CoSr$_2$SbO$_6$ (space group P2$_1$/c, monoclinic) by HSE06 -> maximum magnitude of the atomic-sphere moment μ(Co) 3.07 Bohr magnetons, maximum magnitude of the atomic-sphere moment μ(O) 0.13 Bohr magnetons
ZnRh$_4$ (space group I4/m, tetragonal) by r2SCAN -> plasma frequency ω$_p$ 3.18 eV, v$_F$,rms 2.46 ×10⁵ m/s, ρ$_0$ × λ 13.6 ×10⁻¹⁶ Ω m², lowest plasma frequency ω$_p$ 3.12 eV, max. plasma freq. 3.31 eV, ρλ along the most favorable axis 12.5 ×10⁻¹⁶ Ω m²
TiMg$_2$SiN$_4$ (space group Pmn2$_1$, orthorhombic) by r2SCAN -> electron mass parallel to the a-axis 1.1 m₀, conduction-band effective mass along c 1.5 m₀, electron effective mass m$_e$* along the b direction 2.3 m₀
SnMnLiS$_4$ (space group Imma, orthorhombic) by r2SCAN -> avg. spin mag. moment per Mn (own + induced) 4 Bohr magnetons
PuInSc$_2$O$_8$ (space group Cmmm, orthorhombic) by r2SCAN+U -> magnetization M 0.0 μ_B/atom
Ba$_2$GeO$_4$ (space group Pnma, orthorhombic) by r2SCAN -> compression modulus 63 GPa
CuPdRu$_2$Sc$_4$ (space group R$\bar{3}$m, rhombohedral) by r2SCAN -> compression modulus 132 GPa
Cr$_3$Na$_3$GeSe$_8$ (space group R$\bar{3}$m, rhombohedral) by HSE06 -> calculated minimum direct band gap 0.63 eV
AgF$_2$ (space group Immm, orthorhombic) by r2SCAN+rVV10 -> formation energy per atom -1.3 eV/atom; vs observed: AgF2 (Pbca): formation enthalpy = -354 kJ/mol (298.15 K)
C$_{12}$H$_9$BrCl$_3$NO (space group P$\bar{1}$, triclinic) by r2SCAN+rVV10 shifted to the HSE06 gap -> direct-transition absorption onset at α = 1 × 10⁴ cm⁻¹ 4.41 eV, calculated absorption threshold measured from the band-gap energy 0.03 eV, direct-transition absorption onset at α = 10 × 10⁴ cm⁻¹ 4.68 eV, α at 589 nm (direct transitions only) 0.00 per μm, maximum theoretical PV efficiency for a 0.5-micrometer-thick absorber (direct absorption only) 0.0 %
ThIn$_2$BaBr$_8$ (space group Pmmm, orthorhombic) by r2SCAN+rVV10 -> formation energy per atom -1.6 eV/atom
In$_2$AcLaSe$_4$ (space group P2/m, monoclinic) by r2SCAN+rVV10 -> number of 6d electrons per actinium atom in filled states 1.8, number of 5f electrons per actinium atom in filled states 0.4, centroid of the occupied Ac 5f PDOS (E$_{VBM}$ = 0) -2.54 eV, number of 4p electrons per selenium atom in filled states 4.6, centroid of the occupied Se 4p PDOS (E$_{VBM}$ = 0) -2.66 eV